La4Ge3S12 (R3c): theory against experiment

Density
- measured: 4.372 g/cm³ (rhombohedral, single crystal, 200 K, X-ray density)
- calculated, r²SCAN+rVV10: 4.34 g/cm³
- calculated, DFT-r2SCAN: 4.26 g/cm³